DFT results

Calculations on Cu5AgSn2Sb2 (Pm) with PET-OMat-S (machine-learned potential) yield a formation energy of 0.06 eV per atom.

Calculations on monoclinic Sr2LaTaO6 (C2/m, monoclinic) with DFT-r2SCAN yield a formation energy of -3.40 eV per atom.

Calculations on a two-dimensional crystal of rhombohedral TaSe2 (R-3m, rhombohedral) (1 layer) with optB88-vdW yield a formation energy of -0.69 eV per atom.

With PET-MAD-S 1.6 (machine-learned potential), we obtain for tetragonal Pd5Au2Cu (I4/mmm, tetragonal) a formation energy of -0.07 eV per atom.

With DFT-r2SCAN, we obtain for orthorhombic Zr3SeS (Cmcm, orthorhombic) a formation energy of -1.32 eV per atom.

Calculations on tetragonal SrAuBi2 (P4/nmm, tetragonal) with DFT-r2SCAN yield a formation energy of -0.53 eV per atom.

Calculations on Ca2HfO4 (Pbam) with MACE-MPA-0 (machine-learned potential) yield a formation energy of -3.42 eV per atom.

Calculations on tetragonal Mg2La3Ag (P4/mmm, tetragonal) with SG4 yield a formation energy of -0.13 eV per atom.

With r2SCAN+rVV10, we obtain for a two-dimensional crystal of monoclinic ZrSnS4 (P21/m, monoclinic) (1 layer) (remark: doubtful: it includes the strain energy of another functional's geometry) a formation energy of -1.13 eV per atom.

Calculations on tetragonal Ni8B3C (P422, tetragonal) with SCAN (remark: doubtful: it includes the strain energy of another functional's geometry) yield a formation energy of -0.10 eV per atom.

Calculations on hexagonal HfZrSn (P-62m, hexagonal) with PET-OMat-S (machine-learned potential) yield a formation energy of -0.40 eV per atom.

With PET-OMat-S (machine-learned potential), we obtain for rhombohedral HfZrTaSe6 (R3, rhombohedral) (remark: doubtful: it includes the strain energy of another functional's geometry) a formation energy of -1.14 eV per atom.

With PET-MAD-S 1.6 (machine-learned potential), we obtain for trigonal Mg2B (P-3m1, trigonal) a formation energy of -0.09 eV per atom.

With MS-PBEl, we obtain for Ru4IrNiAl4 (P4mm) (remark: doubtful: it includes the strain energy of another functional's geometry) a formation energy of -0.52 eV per atom.

Calculations on Pb4Cd3S5Te2 (Cm) with r2SCAN+rVV10 yield a formation energy of -0.63 eV per atom.

Calculations on monoclinic Ba2MgB2S6 (C2/m, monoclinic) with DFT-PBEsol yield a formation energy of -1.30 eV per atom.

With DFT-HSE06, we obtain for orthorhombic Sc4SbP2S (Cmmm, orthorhombic) a formation energy of -1.61 eV per atom.

With DFT-PBEsol, we obtain for rhombohedral InGa3BP5 (R3m, rhombohedral) a formation energy of -0.18 eV per atom.

Calculations on Ba5Ta4O15 (P-3m1) with mBEEF (remark: doubtful: it includes the strain energy of another functional's geometry) yield a formation energy of -3.28 eV per atom.

Calculations on orthorhombic Pd2NiTe2 (Ibam, orthorhombic) with DFT-r2SCAN yield a formation energy of -0.30 eV per atom.

Calculations on cubic Ti3Ir (Fm-3m, cubic) with DFT-PBEsol yield a formation energy of -0.54 eV per atom.

Calculations on IrCoNi2Al4 (I4mm) with DFT-r2SCAN yield a formation energy of -0.70 eV per atom.

With DFT-HSE06, we obtain for rhombohedral ordered Ga0.2Al0.8As0.2Sb0.8 (R3m, rhombohedral) (remark: doubtful: it includes the strain energy of another functional's geometry) a formation energy of -0.30 eV per atom.

With OFR2, we obtain for orthorhombic LaZn2GaAl (Imm2, orthorhombic) (remark: doubtful: it includes the strain energy of another functional's geometry) a formation energy of -0.53 eV per atom.